Calculated properties

| crystal | space group | case | theory | γ<sub>surf</sub> [J/m^2] |
|---|---|---|---|---|
| ThCl4 | I41/a | (100) surface, 9.7 Å film | PET-OMat-S (machine-learned potential) | 0.07 |
| wolframite-type MoMgO<sub>4</sub>(010) surface | - | 11.4-Å-thick slab | DFT (PBEsol) | 0.52 |